First-principles data

| Crystal | Case | Functional | Remark | Result |
|---|---|---|---|---|
| clean W(110) surface | Mo(CO)6 adsorbed on a full inhibitor layer of trimethylamine (bound by NMe3 → C3H8N* + ½ H2; 3.4 per nm²), less one molecule per cell,, 1.48 nm² supercell, gas pressure 10 Pa | transition-state theory on r2SCAN+rVV10 | not checked against measurements; with estimated vibrations | log10 of the equilibrium site occupancy (fraction of sites) by the intact molecule at 250 °C, neglecting reactions -8.9 |
| a-Si3N4 with 4.3 NH2/nm² and 4.3 NH/nm² | MoCl5 adsorbed on a full inhibitor layer of acetylacetone (enol) (bound by Hacac + NH2* → C5H7O2* + NH3; 3.4 per nm²), 1.16 nm² supercell, gas pressure 10 Pa | transition-state theory on optB88-vdW//r2SCAN+rVV10 | not checked against measurements; one patch of a glass that a learned potential made; the slab has a lower form; with estimated vibrations | log10 of the equilibrium site occupancy (fraction of sites) by the intact molecule at 400 °C, neglecting reactions -3.8 |
| clean Mo(110) surface | HfCl4 adsorbed on a full inhibitor layer of 3-hexyne (bound by hexyne → C6H9* + ½ H2; 3.3 per nm²), 1.54 nm² supercell, gas pressure 10 Pa | transition-state theory on r2SCAN+rVV10 | not checked against measurements; with estimated vibrations | log10 of the equilibrium site occupancy (fraction of sites) by the intact molecule at 250 °C, neglecting reactions -8.4 |
| methylated amorphous SiO2 with 2.8 Si-CH3/nm² and 1.4 OH/nm² (model of SiOCH) | TiBr4 adsorbed on a full inhibitor layer of (dimethylamino)trimethylsilane (bound by SiMe3(NMe2) + H* → SiC3H9* + C2H7N; 0.7 per nm²), 1.45 nm² supercell, gas pressure 10 Pa | transition-state theory on optB88-vdW//r2SCAN+rVV10 | not checked against measurements; one patch of a glass that a learned potential made; the slab may have a lower form; with estimated vibrations | log10 of the equilibrium site occupancy (fraction of sites) by the intact molecule at 400 °C, neglecting reactions -8.7 |
| a-Al2O3 with a surface OH coverage of 7.2 per nm² | MoCl5 adsorbed on a full inhibitor layer of 1-octanethiol (bound by OctSH + OH* → C8H17S* + H2O; 4.5 per nm²), less one molecule per cell,, 1.11 nm² supercell, gas pressure 10 Pa | transition-state theory on optB88-vdW//r2SCAN+rVV10 | not checked against measurements; one patch of a glass that a learned potential made; the slab has a lower form; with estimated vibrations | log10 of the equilibrium site occupancy (fraction of sites) by the intact molecule at 400 °C, neglecting reactions -6.2 |
| clean Ru(0001) surface | tricarbonyl(1,3-cyclohexadiene)ruthenium adsorbed on a full inhibitor layer of trimethoxy(propyl)silane (bound by Si(nPr)(OMe)3 → SiC6H15O3* + ½ H2; 1.9 per nm²), less one molecule per cell,, 1.57 nm² supercell, gas pressure 10 Pa | transition-state theory on optB88-vdW//r2SCAN+rVV10 | not checked against measurements; with estimated vibrations | log10 of the equilibrium site occupancy (fraction of sites) by the intact molecule at 250 °C, neglecting reactions -3.5 |
| bare TiN(100) slab | MoO2Cl2 adsorbed on a full inhibitor layer of pivalic acid (bound by tBuCOOH → C5H9O2* + ½ H2; 3.9 per nm²), less one molecule per cell,, 1.78 nm² supercell, gas pressure 10 Pa | transition-state theory on rev-vdW-DF2//r2SCAN+rVV10 | not checked against measurements; it binds more strongly between the inhibitors; the adsorbed precursor is ionized, so this holds only at about one per cell; with estimated vibrations | log10 of the equilibrium site occupancy (fraction of sites) by the intact molecule at 400 °C, neglecting reactions -8.9 |
| amorphous HfO2 with 6.7 F per nm² | aniline adsorbed, 1.19 nm² cell, gas at 10 Pa | transition-state theory on ωB97M-V//r2SCAN+rVV10 | not checked against measurements; includes a rearrangement of the surface; one patch of a glass that a learned potential made; the slab has a lower form | log10 of the equilibrium site occupancy (fraction of sites) by the intact molecule at 250 °C, neglecting reactions -0.1 |
| bare Cu(111) | bis(ethylcyclopentadienyl)ruthenium adsorbed on a full inhibitor layer of butylphosphonic acid (bound by BuPO3H2 → PC4H10O3* + ½ H2; 5.4 per nm²), less one molecule per cell,, 1.48 nm² cell, gas at 10 Pa | transition-state theory on r2SCAN+rVV10 | not checked against measurements; the reference layer relaxed to a lower form; with estimated vibrations | log10 of the equilibrium site occupancy (fraction of sites) by the intact molecule at 250 °C, neglecting reactions -10.1 |